[HSE06] beta-Si3N4, complex of the N vacancy and an Al dopant on a Si site, charge +1, spin 1/2, on the N site with 3 Si at a mean 1.73 Å, about Cs symmetry, nucleus: N with 2 Si at 1.72 Å and 1 Al at 1.77 Å, 3.21 Å from the atom with the most spin (remark: this charge is never the stable one): isotropic ¹⁴N hfcc = 4.96 MHz, ¹⁴N anisotropic hyperfine constant b (A∥ = a + 2b) = 0.97 MHz, ¹⁴N nuclear quadrupole coupling constant = -1.60 MHz, EFG asymmetry parameter η = 0.61, integrated spin magnetization in the atom's Voronoi volume = 0.019 electrons, PAW-sphere s spin population of the atom = 0.002 electrons